Calculated properties

Crystal; Space group; Method; Elastic modulus C33 [GPa]; Elastic modulus C44 [GPa]; Poisson's ratio (Voigt–Reuss–Hill average); Aggregate compressional wave velocity V_P [km/s]; Isotropic aggregate V_S [km/s]; Debye temperature from elastic constants [K]
SnSc₄N₂S; #187; PBEsol; 258.2; 91.06; 0.214; 7.217; 4.353; 577.9